Computed values

[r2SCAN] Y6Ni2Rh (Immm, #71): plasma frequency = 1.67 eV, rms Fermi velocity = 1.77 ×10⁵ m/s, resistivity times mean free path = 34.8 ×10⁻¹⁶ Ω m², lowest plasma frequency = 1.43 eV, highest plasma frequency = 1.81 eV, resistivity times mean free path along best axis = 28.8 ×10⁻¹⁶ Ω m²
[r2SCAN] NiPd6Ga (Cmmm, #65): volume = 14.5 Å³ per atom
[r²SCAN+rVV10] SrYCuTeS2 (Cmcm, #63): mean Bader basin volume (Sr) = 19.8 Å³, mean Bader basin volume (Y) = 14.8 Å³, mean Bader basin volume (Cu) = 14.2 Å³, mean Bader basin volume (Te) = 39.7 Å³, mean Bader basin volume (S) = 31.9 Å³
[r2SCAN] Ba2InRuO6 (Fm-3m): gap slope with pressure = -3.3 meV/GPa, theoretical gap slope with log volume = 0.52 eV, log moment slope with log volume = 0.13, hydrostatic bulk modulus = 156 GPa
[HSE06] Na3FeSiO4(BO3) (P2_1/m, #11): sizes of the largest moments within atomic spheres (Fe) = 3.59 μB, sizes of the largest moments within atomic spheres (O) = 0.12 μB
[r²SCAN+rVV10] C16H15FN2O4 (P-1): mean Bader charge (C) = 0.39 e, mean Bader charge (H) = 0.13 e, mean Bader charge (O) = -1.19 e, mean Bader charge (N) = -1.34 e, mean Bader charge (F) = -0.69 e
[r²SCAN+U] CoAs2O6 (P-31m, #162): nearest neighbours (As–O) = 1.83 Å, nearest neighbours (Co–O) = 2.14 Å
[r2SCAN] La3Ni4As4 (Immm, #71): absorption of a small sphere in water (400 to 700 nm) = 17 μm²/μm³, absorption of a small sphere in water (700 to 1350 nm) = 6.2 μm²/μm³